Q: What does rev-vdW-DF2 give for the band of the O-H stretch of weakly hydrogen-bonded OH bonded to Si (the 3rd highest in wavenumber of 3 such; one mode per cell) at the reacting site after the step Zr-O-H* + HfCl4 → Zr-O-HfCl3* + HCl (earlier: ZrCl4 binds at O-H and loses Cl as HCl, then H2O replaces the grafted group's Cl with OH, releasing HCl (three times)) on hydroxylated α-cristobalite SiO2(101) (single silanols, 4.9 OH/nm²) (1.6 nm² cell) (remark: not checked against measurements; the product may have lower forms)?
A: The absolute IR intensity A per cell (E-field perpendicular to the surface) is 180 km/mol.